Calculated properties

According to RPBE on r2SCAN geometries, the recoil ejection of Cl from the surface of initially bare Si(100), with buckled dimers (p(2×2)), then modified (added HCl: 6.8 per nm²) (kick along the outward normal to the Cl atom, which has 1 Cl-Si bond to the surface and is outermost, 1.18 nm² cell at 0 K) (remark: the same calculation in r2SCAN missed its lab check on differences between elements' cohesive energies) has an unrelaxed binding energy of Cl (cost of removal as a neutral atom, all atoms fixed) of 4.13 eV. According to HSE06 on r2SCAN geometries, the recoil ejection of Cl from the surface of rearranged amorphous InGaZnO<sub>4</sub> with OH, then modified by adding 0.9 HCl per nm² (kick along the outward normal to the Cl atom, which has 1 Cl-In bond to the surface and is outermost, 1.16 nm² cell at 0 K) (remark: not checked against measurements; a learned potential made the glass) has an unrelaxed binding energy of Cl (cost of removal as a neutral atom, all atoms fixed) of 4.22 eV. At the RPBE on r2SCAN geometries level, the recoil ejection of Cl from the surface of germanium (100) (clean p(2×2) asymmetric-dimer starting surface, HCl uptake 3.1 nm⁻²) (kick along the outward normal to the Cl atom, which has 1 Cl-Ge bond to the surface and is outermost, 1.28 nm² cell at 0 K) (remark: the same calculation in r2SCAN missed its lab check on differences between elements' cohesive energies) shows an unrelaxed binding energy of Cl (cost of removal as a neutral atom, all atoms fixed) of 3.40 eV. According to r²SCAN, the recoil ejection of H from the surface of AlN(0001) with 3/4 ML OH and 1/4 ML H<sub>2</sub>O on the Al top layer (kick along the outward normal to the H atom, which has 1 H-O bond to the surface and is outermost, 1.00 nm² cell at 0 K) (remark: not checked against measurements) has an unrelaxed binding energy of H (cost of removal as a neutral atom, all atoms fixed) of 5.34 eV.